{"compound": "Zn2GeTe4", "space_group": "I-42m", "system": "+0.75% uniaxial strain along [100]", "method": "MACE-MPA-0+D3(BJ) (machine-learned potential)", "energy relative to the unstrained cell [meV/atom]": 0.096, "uniaxial stress, positive in tension [GPa]": 0.132}
{"compound": "wurtzite beryllium sulfide", "space_group": "P6_3mc", "system": "+2% biaxial strain in the (0001) plane", "method": "DFT (r2SCAN)", "energy relative to the unstrained cell [meV/atom]": 8.030, "mean in-plane stress, positive in tension [GPa]": 4.401}
{"compound": "lithium niobite (LiNbO2)", "system": "+3% uniaxial strain along [11-20]", "method": "optPBE-vdW", "energy relative to the unstrained cell [meV/atom]": 9.424, "uniaxial stress, positive in tension [GPa]": 10.41}
{"compound": "lead telluride", "space_group": "P6_3/mmc", "system": "-0.8% uniaxial strain along [11-20]", "method": "DFT (PBEsol)", "energy relative to the unstrained cell [meV/atom]": 0.199, "uniaxial stress, positive in tension [GPa]": -0.230}
{"compound": "herzenbergite (tin monosulfide)", "system": "-2.25% biaxial strain in the (001) plane, other dimensions held", "method": "PET-OMat-S (machine-learned potential)", "energy relative to the unstrained cell [meV/atom]": 4.965, "mean in-plane stress, positive in tension [GPa]": -1.496}
{"compound": "Y3ScO6", "space_group": "R-3", "system": "+1% uniaxial strain along [11-20]", "method": "DFT (r2SCAN)", "energy relative to the unstrained cell [meV/atom]": 0.840, "uniaxial stress, positive in tension [GPa]": 1.909}
{"compound": "1T-hafnium diselenide", "space_group": "P-3m1", "system": "-1.5% uniaxial strain along [11-20]", "method": "rev-vdW-DF2", "energy relative to the unstrained cell [meV/atom]": 2.060, "uniaxial stress, positive in tension [GPa]": -1.744}
{"compound": "Mo2Pd5Ir", "space_group": "Amm2", "system": "+3.38% shear strain between [100] and [001]", "method": "SevenNet-0 (machine-learned potential)", "energy relative to the unstrained cell [meV/atom]": 3.547, "shear stress [GPa]": 2.191}
{"compound": "intermetallic Pd3Cu5", "space_group": "Cmmm", "system": "+0.8% uniaxial strain along [001]", "method": "hybrid DFT (HSE06)", "energy relative to the unstrained cell [meV/atom]": -0.130, "uniaxial stress, positive in tension [GPa]": -0.661}
{"compound": "tetragonal rutile tin dioxide", "system": "-3.6% biaxial strain in the (100) plane", "method": "DFT (r2SCAN)", "energy relative to the unstrained cell [meV/atom]": 28.57, "mean in-plane stress, positive in tension [GPa]": -10.53}
{"compound": "intermetallic Mo2CrMn3", "space_group": "R-3m", "system": "+1% biaxial strain in the (0001) plane, other dimensions held", "method": "MACE-MPA-0 (machine-learned potential)", "energy relative to the unstrained cell [meV/atom]": 3.654, "mean in-plane stress, positive in tension [GPa]": 4.474}
{"compound": "potassium lanthanum yttrium oxide (K2LaYO4)", "space_group": "P2/m", "system": "+3.38% shear strain between [010] and [001]", "method": "r²SCAN+D3(BJ)", "energy relative to the unstrained cell [meV/atom]": 2.131, "shear stress [GPa]": 1.182}
{"compound": "ZnTe", "space_group": "F-43m", "system": "+4.5% shear strain between [110] and [001]", "method": "vdW-DF3-opt2", "energy relative to the unstrained cell [meV/atom]": 5.601, "shear stress [GPa]": 1.383}
{"compound": "cristobalite-type germania", "space_group": "P4_12_12", "system": "+2% biaxial strain in the (110) plane", "method": "DFT (LDA)", "energy relative to the unstrained cell [meV/atom]": 1.481, "mean in-plane stress, positive in tension [GPa]": 0.807}
{"compound": "chlorargyrite (silver chloride)", "system": "+0.8% uniaxial strain along [111]", "method": "DFT (r2SCAN)", "energy relative to the unstrained cell [meV/atom]": 0.070, "uniaxial stress, positive in tension [GPa]": 0.132}
{"compound": "titanium indium nitride (Ti3InN)", "space_group": "Pm-3m", "system": "+2% biaxial strain in the (001) plane", "method": "PET-OMat-S (machine-learned potential)", "energy relative to the unstrained cell [meV/atom]": 4.810, "mean in-plane stress, positive in tension [GPa]": 2.644}
{"compound": "barium disulfide", "space_group": "Immm", "system": "+3.6% biaxial strain in the (010) plane", "method": "DFT (PBEsol)", "energy relative to the unstrained cell [meV/atom]": 13.80, "mean in-plane stress, positive in tension [GPa]": 1.969}
{"compound": "c-boron phosphide", "system": "-2% uniaxial strain along [110]", "method": "DFT (LDA)", "energy relative to the unstrained cell [meV/atom]": 5.715, "uniaxial stress, positive in tension [GPa]": -8.072}
{"compound": "Al4SiC4", "space_group": "P63mc", "system": "+2% uniaxial strain along [1-100]", "method": "DFT (r2SCAN)", "energy relative to the unstrained cell [meV/atom]": 4.615, "uniaxial stress, positive in tension [GPa]": 6.540}
{"compound": "MgNiTh2N4", "space_group": "Pmm2", "system": "+4.5% shear strain between [001] and [100]", "method": "hybrid DFT (HSE06)", "energy relative to the unstrained cell [meV/atom]": 1.681, "shear stress [GPa]": 0.775}
{"compound": "zinc-blende CdS", "space_group": "F-43m", "system": "-2% uniaxial strain along [001]", "method": "vdW-DF-cx", "energy relative to the unstrained cell [meV/atom]": 0.764, "uniaxial stress, positive in tension [GPa]": -0.486}
{"compound": "cubic antiperovskite Ca3GeO", "space_group": "Pm-3m", "system": "+0.75% uniaxial strain along [001]", "method": "DFT (r2SCAN)", "energy relative to the unstrained cell [meV/atom]": 0.479, "uniaxial stress, positive in tension [GPa]": 0.971}
{"compound": "intermetallic RuIn3", "space_group": "P4_2/mnm", "system": "-1% biaxial strain in the (110) plane", "method": "DFT (r2SCAN)", "energy relative to the unstrained cell [meV/atom]": 2.548, "mean in-plane stress, positive in tension [GPa]": -1.840}
{"compound": "3C-SiC", "space_group": "F-43m", "system": "+0.5% biaxial strain in the (111) plane", "method": "GFN1-xTB (tight binding)", "energy relative to the unstrained cell [meV/atom]": 0.860, "mean in-plane stress, positive in tension [GPa]": 2.440}